DFT results

With PET-MAD-S 1.6 (machine-learned potential), we obtain for orthorhombic Ba2PdGe (space group Amm2, #38) a bulk modulus of 37 GPa.